{"formula": "HF-modified (5.5 nm⁻²) reconstructed a-SiO2 surface with free OH", "case": "recoil ejection of HF from the surface, HF kicked as a whole along the outward surface normal, no covalent bonds to the surface, F 2.78 Å below the highest atom, 1.45 nm² cell, 0 K", "xc": "r²SCAN", "remark": "a learned potential made the glass", "F-H bond length within the group (before the kick) [Å]": 0.98, "H-O distance at its nearest contact with the surface (before the kick) [Å]": 1.48, "total Bader charge of the group (before the kick) [e]": -0.07, "Bader charge of the kicked F (before the kick) [e]": -0.85}